DFT results

Within DFT-PBE, a (100)-oriented surface of Ge1 Si3 Ti2 [C2] (4.2 Å thick) is found to have a mean distance to the nearest neighbour of 2.473 Å, a distance between the film's outermost nuclei of 2.524 Å and a shortest distance between two atoms of 2.421 Å.

A (11-20)-oriented surface of Al3 Ir1 Pt1 [P3m1] (8.4 Å thick) was studied in DFT-PBE, where its mean distance to the nearest neighbour equals 2.506 Å, its distance between the film's outermost nuclei equals 6.328 Å and its shortest distance between two atoms equals 2.470 Å.

Within DFT-PBEsol, a (110)-oriented surface of Al1 Co1 Cu1 [F-43m] (3.9 Å thick) is found to have a mean distance to the nearest neighbour of 2.366 Å, a distance between the film's outermost nuclei of 2.636 Å and a shortest distance between two atoms of 2.358 Å.

A (110)-oriented surface of sphalerite zinc monoselenide (10.1 Å thick) was studied in DFT-PBE, where its mean distance to the nearest neighbour equals 2.439 Å, its distance between the film's outermost nuclei equals 8.418 Å and its shortest distance between two atoms equals 2.411 Å.

A (110)-oriented surface of Ag1 Al2 Co1 [P4/mmm] (6.0 Å thick) was studied in DFT-PBEsol, where its mean distance to the nearest neighbour equals 2.515 Å, its distance between the film's outermost nuclei equals 4.151 Å and its shortest distance between two atoms equals 2.375 Å.

Within DFT-PBEsol, a (11-20)-oriented surface of Hf1 Mo1 N2 [P-6m2] (10.8 Å thick) is found to have a mean distance to the nearest neighbour of 2.045 Å, a distance between the film's outermost nuclei of 9.309 Å and a shortest distance between two atoms of 2.002 Å.

A (100)-oriented surface of Ag1 Al1 Cu1 [I4mm] (14.2 Å thick) was studied in DFT-PBE, where its mean distance to the nearest neighbour equals 2.602 Å, its distance between the film's outermost nuclei equals 12.93 Å and its shortest distance between two atoms equals 2.469 Å.

The (11-20) surface of Ca2N [R-3m] (7.1 Å film) was studied in DFT-PBEsol, where its mean distance to the nearest neighbour equals 2.218 Å, its distance between the film's outermost nuclei equals 5.362 Å and its shortest distance between two atoms equals 2.174 Å.

A (100)-oriented surface of Mo1 Si6 Ta1 W1 [Fmm2] (6.8 Å thick) was studied in DFT (r2SCAN), where its mean distance to the nearest neighbour equals 2.547 Å, its distance between the film's outermost nuclei equals 4.681 Å and its shortest distance between two atoms equals 2.487 Å.

A (11-20)-oriented surface of Ag1 Au1 Cu1 Sn1 [P3m1] (6.3 Å thick) was studied in DFT-PBEsol, where its mean distance to the nearest neighbour equals 2.566 Å, its distance between the film's outermost nuclei equals 4.329 Å and its shortest distance between two atoms equals 2.540 Å.

Within DFT-PBEsol, a (11-20)-oriented surface of Cd1 Se3 Te2 Zn4 [R3m] (4.2 Å thick) is found to have a mean distance to the nearest neighbour of 2.450 Å, a distance between the film's outermost nuclei of 3.145 Å and a shortest distance between two atoms of 2.366 Å.

Within DFT-PBE, a (0001)-oriented surface of hcp metallic silver (9.6 Å thick) is found to have a mean distance to the nearest neighbour of 2.916 Å, a distance between the film's outermost nuclei of 7.121 Å and a shortest distance between two atoms of 2.909 Å.

A (0001)-oriented surface of hcp elemental magnesium (12.8 Å thick) was studied in DFT-PBEsol, where its mean distance to the nearest neighbour equals 3.179 Å, its distance between the film's outermost nuclei equals 10.44 Å and its shortest distance between two atoms equals 3.179 Å.

Within r²SCAN+rVV10, a sheet of Ge2Sb4Se3Te5 [Cm] (2 layers) is found to have a mean distance to the nearest neighbour of 2.887 Å, a height between the outermost atoms of 24.82 Å and a mean spacing of the layers of 13.86 Å.

Within DFT-PBE, the (100) surface of rutile TiO2 [P42/mnm] (4.6 Å film) is found to have a mean distance to the nearest neighbour of 1.824 Å, a distance between the film's outermost nuclei of 4.142 Å and a shortest distance between two atoms of 1.813 Å.

Within DFT-PBEsol, a (110)-oriented surface of CsCl-type caesium iodide (9.6 Å thick) is found to have a mean distance to the nearest neighbour of 3.875 Å, a distance between the film's outermost nuclei of 6.364 Å and a shortest distance between two atoms of 3.849 Å.